DFT results

According to r2SCAN, a Zn atom (bonded to 4 O; 3.91 Å from the defect) at an O vacancy (charge 0; the missing O was bonded to 2 In and 1 Ga; nearest metals In at 1.7 Å, In at 1.8 Å, Ga at 2.2 Å, Ga at 2.9 Å and In at 3.4 Å) in amorphous InGaZnO4 with a low mass density of 5.24 g cm⁻³ (remark: such values missed their lab check; a learned potential made the glass) has a ⁶⁷Zn quadrupolar coupling constant C_Q of 28.1 MHz and an asymmetry ηQ of the quadrupole coupling tensor of 0.72.